crystal & symmetry & method & remark & ΔH$_{f}$ [eV atom⁻¹] & experiment \\
\hline
monoclinic Ga$_{2}$Al$_{2}$N$_{3}$Sb & Cm & r2SCAN & - & -0.5 & - \\
cubic Ca$_{2}$ScSbO$_{6}$ & Fm$\bar{3}$m & HSE06 & - & -2.7 & - \\
trigonal AgGaS$_{2}$ & P3m1 & RPA@r²SCAN & - & -0.6 & AgGaS2 (I-42d): formation enthalpy = -302.8 kJ/mol (298 K, EMF) \\
monoclinic Cu$_{2}$GeS$_{3}$ & - & r2SCAN & - & -0.4 & formation enthalpy = -213.7 kJ/mol (298 K, EMF) \\
tetragonal Ir$_{4}$Au$_{5}$Ni & P4/mmm & PBEsol & - & 0.4 & - \\
Sb2S2Te & I4/mmm & PBEsol & - & -0.1 & - \\
LuAu2 & P6/mmm & PBEsol & - & -0.7 & - \\
orthorhombic W$_{5}$Mn & Cmmm & HSE06 & doubtful & 0.2 & - \\